Calculated properties

Crystal	Space group	Theory	Result
Zn₂CrV₃O₈	R3̄	r2SCAN+U	B/G ratio 2.67; vl 7.42 km s⁻¹; transverse sound velocity 3.71 km s⁻¹; average speed of sound 4.16 km s⁻¹; Debye temperature TD 565 K; κph,min 1.7 W/m-K
LaRuGeSi	P2₁/m	r2SCAN meta-GGA	nearest-neighbour Ru–Si distance 2.38 Å; nearest-neighbour Ru–Ge distance 2.49 Å; nearest-neighbour La–Si distance 3.05 Å